First-principles data

Sn on Ru's site in amorphous Ru50Ta50, mean over sites by PBEsol on r2SCAN geometries (remark: not checked against measurements; a learned potential made the glass; only 1 site gave a value; sites were chosen for an easy hop of the host's atom) → vacancy binding energy, Eb, with a neighbouring Ru vacancy (positive if attractive) 0.38 eV, vacancy-mediated migration barrier into an adjacent Ru vacancy 0.66 eV
Cu on Ru's site in amorphous Ru50Ta50, mean over sites by PBEsol on r2SCAN geometries (remark: not checked against measurements; a learned potential made the glass; only 2 sites gave a value; sites were chosen for an easy hop of the host's atom) → vacancy binding energy, Eb, with a neighbouring Ru vacancy (positive if attractive) -0.13 eV, vacancy-mediated migration barrier into an adjacent Ru vacancy 0.63 eV